## polar o-HfO2 (010) (bulk Pmn2_1, free-standing slab, 4 cation layers), Miller indices referred to a 3.4 × 5.1 × 3.8 Å cell, clean surface
one-shot HSE06 on r²SCAN+rVV10 orbitals and geometries results
remark: not checked against measurements
surface energy (mean of both faces): 0.86 J/m2
energy relative to the bulk monoclinic (P21/c) phase: 484.1 meV per cation
energy of the crystal that it was cut from relative to the bulk monoclinic (P21/c) phase: 136.2 meV per cation

## P42/nmc tetragonal ZrO2 containing 12.5% titanium on the metal sites, epitaxially strained to the (001) plane of the polar phase at 0% biaxial strain, in its own lowest-energy orientation, single Zr28Ti4O64 SQS
r²SCAN+rVV10 results
remark: the tetragonal cell is distorted, and is tetragonal only on average
effective coordination number of Ti: 4.8
mean bond length of Ti: 1.915 Å
effective coordination number of Zr: 6.3
mean bond length of Zr: 2.132 Å
effective coordination number of O: 3.0
mean bond length of O: 2.097 Å

## polar orthorhombic (Pca21) Hf0.5Zr0.5O2 with Al on 6.25% of the cation sites and compensating vacancies on 1.56% of the O sites, epitaxially strained to the (111) plane of the polar phase at +3% biaxial strain, in its own lowest-energy orientation, single Hf15Zr15Al2O63 SQS
HSE06 on r²SCAN+rVV10 geometries results
remark: not checked against measurements; the best-oriented polar phase is strongly distorted
energy relative to the monoclinic film: 38.1 meV per formula unit

## amorphous Al2O3 with 7.2 OH per nm², C atom (in a molecule with no bond to the surface; bonded to 2 C and S) of intact adsorbed PhSH, coverage 0.90 per nm²
PBEsol ΔSCF on r²SCAN+rVV10 geometries results
remark: its lab check passed, but had no case like this; one small patch, and a learned potential made the glass; the surface is metastable, as it has a lower form
core-level C 1s binding energy (from the vacuum level of the adsorbate-free surface, calibrated to one measured line): 291.03 eV

## single Si atom adsorbed on the pristine β-Mo2N(001) surface
transition-state theory on r²SCAN+rVV10 with rev-vdW-DF2's prefactor results
remark: this method missed its lab check on barriers; the slab's magnetism may be an artefact
rate per path of hopping in the easiest direction (25 °C): 1.5e-14 s⁻¹
rate per path of hopping in the easiest direction (100 °C): 3.5e-09 s⁻¹
rate per path of hopping in the easiest direction (250 °C): 0.0045 s⁻¹
rate per path of hopping in the easiest direction (400 °C): 11 s⁻¹

## monoclinic (P21/c) ZrO2 with Pb on 6.25% of the cation sites and compensating vacancies on 3.12% of the O sites, stress-free, one quasi-random Zr30Pb2O62 cell
r²SCAN+rVV10 results
remark: not checked against measurements
shortest edge of the pseudocubic cell: 5.136 Å
middle edge of the pseudocubic cell: 5.220 Å
longest edge of the pseudocubic cell: 5.337 Å

## amorphous In-Ga-O with In:Ga = 3:1, In atom (bonded to 5 O; to 6 O without the defect; 2.42 Å from the defect) at an O vacancy (charge 0; the missing O was bonded to 4 In; nearest metals In at 1.8 Å, In at 2.2 Å, In at 2.3 Å, In at 2.4 Å and Ga at 3.6 Å)
LAK on r²SCAN geometries results
remark: such values missed their lab check, which had only other elements; a learned potential made the glass
quadrupole coupling C_Q of ¹¹⁵In: -236 MHz

## diamond cubic Si in Fd-3m, In on Si's site next to a vacancy of Si, charge -2, spin 1/2, about C2h symmetry, nucleus: Si with 4 Si at 2.35 to 2.36 Å, 3.92 Å from the atom with the most spin, mean of 4 alike
HSE06 hybrid DFT results
remark: rough, as it's sensitive to the k-mesh; the isotropic part lacks core polarization
isotropic ²⁹Si hyperfine coupling a: -8.45 MHz
axial ²⁹Si hyperfine coupling b (A∥ = a + 2b): -2.07 MHz

## adsorbed SiCl2CH3 on Si-terminated NiSi2(111)
rev-vdW-DF2 results
net Bader charge on the adsorbate: -0.09 e
work function change on adsorption (one adsorbate per 1.15 nm²): 0.03 eV
highest harmonic wavenumber of the adsorbate: 3030 cm-1

## gas-phase DEA reaction TiCl2I + e⁻ → TiClI⁻ + Cl
PBE0-D3(BJ)//ωB97X-D3(BJ) results
remark: not checked against measurements; a ground state's spin is unsure
thermochemical threshold energy at 0 K: 2.87 eV

## ZnEt2 adsorbed on Ge(100)-(2×1), with one OH and one H on each dimer, and every OH on the same side of the row, coverage 0.78 per nm², intact
r²SCAN+rVV10 results
remark: at best metastable, as a reacted form is lower in r2SCAN+rVV10
deformation energy of the surface: 0.19 eV
deformation energy of the adsorbate: 0.09 eV
interaction energy of the deformed adsorbate and surface: -1.11 eV
nonlocal dispersion term of the adsorption energy: -0.41 eV

## glassy Ga2O3, O atom (neighbours Ga at 1.83 Å (which has 4 O), Ga at 1.90 Å (5 O), Ga at 1.99 Å (5 O)), melt-quench model no. 2, without defects, 1 eV smearing, energy calibration from the experimental ZnO peak position
r²SCAN with half a core hole results
remark: such values missed their lab check; a learned potential made the glass
onset of the O K-edge absorption (where the cross-section reaches 0.25 Mb): 532.69 eV
centroid of the O K-edge absorption (over 528 to 548 eV): 539.51 eV
peak energy of the O K-edge absorption (1st of 3 peaks): 534.7 eV
peak energy of the O K-edge absorption (2nd of 3 peaks): 540.3 eV
peak energy of the O K-edge absorption (3rd of 3 peaks): 545.6 eV

## coherent periodic TiO2/SnO2 multilayer in the anatase structure with (001)-oriented layers, period of 1 + 1 cation planes, relaxed to zero stress, I-4m2 symmetry, axes a ≤ b referred to the ideal anatase cell
r²SCAN+rVV10 results
remark: this method missed its lab check
soft-mode frequency along a: 107 cm-1
soft-mode frequency along b: 107 cm-1
soft-mode frequency along c: 332 cm-1
soft-mode share of the ionic permittivity along a: 0.36
soft-mode share of the ionic permittivity along b: 0.36
soft-mode share of the ionic permittivity along c: 0.24

## interstitial O in amorphous In-Zn oxide (In:Zn = 1:1), at a site where it rests at charge 0 as a peroxide ion, with O bonded to Zn at 2.08 Å, In at 2.18 Å, and O bonded to Zn at 1.96 Å, In at 2.19 Å, Zn at 2.36 Å, Fermi level at the conduction band minimum, against ½O2
HSE06 hybrid DFT results
remark: a learned potential made the glass; not checked against measurements, and a related check on crystals missed; one site in one model
formation energy (charge 0): 1.01 eV
formation energy (charge -2): -0.32 eV

## CH3C(C)CH(ads) → CH3C(C)C(ads) + H(ads) on the Ru(10-15) surface
harmonic transition-state theory on r²SCAN+rVV10//rev-vdW-DF2 results
remark: the same calculation in rev-vdW-DF2 missed its lab check on barriers
log10 of the forward rate constant in s⁻¹ (200 °C): 0.4
log10 of the forward rate constant in s⁻¹ (300 °C): 2.7
log10 of the forward rate constant in s⁻¹ (400 °C): 4.3
log10 of the backward rate constant in s⁻¹ (300 °C, per site at unit coverages): 3.7

## P21/c ZrO2 with 6.25% of the cations replaced by Lu, charge-balanced by O vacancies at 1.56% site concentration, cell and ions relaxed to zero stress, single Zr30Lu2O63 SQS cell
HSE06 on r²SCAN+rVV10 geometries results
remark: not checked against measurements
highest filled level relative to the polar Pca21 phase's (aligned at the anions): -0.01 eV
lowest empty level relative to the polar Pca21 phase's (aligned at the anions): 0.17 eV